{"compound": "Ge6STe5", "space_group": "C2/m, No. 12", "method": "GGA-PBEsol", "mean distance from the Ge site to its 6 nearest neighbours [Å]": 2.909}
{"compound": "GeSnS2Se2", "space_group": "Pm", "method": "r2SCAN+rVV10", "mean distance from the Ge site to its 6 nearest neighbours [Å]": 2.516}
{"compound": "ordered GeS0.5Se0.5Te", "space_group": "Pm, No. 6", "method": "r2SCAN+rVV10", "mean distance from the Ge site to its 6 nearest neighbours [Å]": 2.906}
{"compound": "ordered GeTeS0.25Se0.75", "space_group": "Cm, No. 8", "method": "rVV10", "mean distance from the Ge site to its 6 nearest neighbours [Å]": 2.951}
{"compound": "SnGe2Se6", "space_group": "C2/m", "method": "rVV10", "mean distance from the Ge site to its 6 nearest neighbours [Å]": 2.654}
{"compound": "Y5Ge", "space_group": "C2/m, No. 12", "method": "GGA-PBEsol", "mean distance from the Ge site to its 6 nearest neighbours [Å]": 2.856}
{"compound": "ordered GeS0.8Te0.2", "space_group": "C2/m, No. 12", "method": "r2SCAN meta-GGA", "mean distance from the Ge site to its 6 nearest neighbours [Å]": 2.789}
{"compound": "GeZr2O6", "space_group": "Cm, No. 8", "method": "r2SCAN meta-GGA", "mean distance from the Ge site to its 6 nearest neighbours [Å]": 1.951}
{"compound": "ordered Ge0.25Sn0.75O2", "space_group": "C2/m, No. 12", "method": "r2SCAN meta-GGA", "mean distance from the Ge site to its 6 nearest neighbours [Å]": 1.923}
{"compound": "PdGeS4", "space_group": "C2/m", "method": "r2SCAN+D3(BJ)", "mean distance from the Ge site to its 6 nearest neighbours [Å]": 2.399}
{"compound": "GePtO4", "space_group": "P2/m, No. 10", "method": "GGA-PBEsol", "mean distance from the Ge site to its 6 nearest neighbours [Å]": 1.914}
{"compound": "ordered Sr2Sn0.5Ge0.5O4", "space_group": "C2/m, No. 12", "method": "GGA-PBEsol", "mean distance from the Ge site to its 6 nearest neighbours [Å]": 1.907}